Mg2InH2 in I4/mmm by DFT (PBEsol) => V/N 14.1 Å³ per atom
Pr6OsTe2 in #189 by r2SCAN+rVV10 => V/N 29.6 Å³ per atom
Sn(BF4)2 in #225 by harmonic phonons in HSE06+D3 (as a correction to r2SCAN+rVV10's) => minimum Γ-point optical mode frequency with the HSE06 hybrid functional (imaginary modes negative) -52 cm-1, highest Γ-point phonon frequency without LO-TO splitting (HSE06) 1047 cm-1, lowest phonon frequency at cell-doubling wavevectors (HSE06, negative if imaginary) -62 cm-1, HSE06 most negative phonon frequency (0 if no imaginary modes) -62 cm-1, phonon ω_max (HSE06) 1174 cm-1
Tl2PdAs4Se8 in Cm by r2SCAN+rVV10 => V/N 27.1 Å³ per atom